DFT results

With r2SCAN+rVV10, we obtain for Na2Se2 [P63/mmc] an average self-force constant of Na of 35 N/m and an average self-force constant of Se of 81 N/m.